Computed values

[harmonic transition-state theory on RPBE//rev-vdW-DF2] decomposition of adsorbed cyclo[C(CH₃)(SiI₂)CHCHCHCH] into the adsorbates cyclo[C(CH₃)(SiI)CHCHCHCH] and I on ScSi(010) terminated by Sc and Si (unit cell with c < a < b) (remark: a pose with a barely broken bond is lower; further bonds break past the saddle): base-10 logarithm of the forward reaction rate constant in s⁻¹ at 200 °C = 9.9, base-10 logarithm of the forward reaction rate constant in s⁻¹ at 300 °C = 10.3, base-10 logarithm of the forward reaction rate constant in s⁻¹ at 400 °C = 10.6
[rev-vdW-DF2] adatom of vanadium on free-standing monolayer 2H-MoS2 (remark: not checked against measurements): binding energy of the free neutral atom to the sheet (positive if bound) = 2.67 eV